Calculated properties

Al₄Au₃La₂Si₂ in Cmmm, neutral native lanthanum interstitial, calculated in a cell of 33 atoms by DFT (r2SCAN) -> near-Fermi-level density of states (DOS, window half-width ≈ 0.4 eV) 0.303 states/eV per atom
CGe₅Si₂ in Cmm2, neutral silicon vacancy, 32 atoms per supercell, pure elements as reference by DFT (r2SCAN) -> formation enthalpy 1.9 eV